Computed values

crystal, symmetry, case, functional, remark, result
NaPt3B, P6/mmm, "neutral B-site vacancy, 30 atoms/cell", GGA-PBEsol, -, density of states within about 0.4 eV of the Fermi level 0.354 states/eV per atom
HfZrS4, P-3m1, "neutral S-site vacancy (site 3 of 4), pure-element reservoirs, 36-atom supercell", DFT-LDA, doubtful: it includes the strain energy of another functional's geometry, formation energy 3.6 eV